r²SCAN + T-matrix and Boltzmann transport gives interstitial Mn in α-Al2O3 (space group R-3c) (charge +3, 2 unpaired electrons, no free-carrier scattering, 1e20 defects/cm³, 300 K, relaxation-time approximation) (remark: this method missed its lab check on dopants that give free carriers; the defect's scattering is probably a little low; leaves out scattering by the defect's spin or reorientation) a phonon frequency (below which 50% of the heat is carried) of 3.9 THz and a phonon mean free path (below which 50% of the heat is carried) of 68 nm.
PBEsol (partly with r²SCAN force constants) + T-matrix and Boltzmann transport gives an Ir substitutional on Zn in indium gallium zinc oxide (space group No. 160) (ordered model, q = +3, n$_{def}$ = 1×10²⁰ cm⁻³, T = 300 K, BTE-RTA without phonon-carrier scattering) (remark: the same calculation in r2SCAN missed its lab check on dopants that give free carriers; the defect's scattering is probably a little low; the real, disordered material conducts heat much less well) a phonon frequency (below which 50% of the heat is carried) of 1.2 THz and a phonon mean free path (below which 50% of the heat is carried) of 280 nm.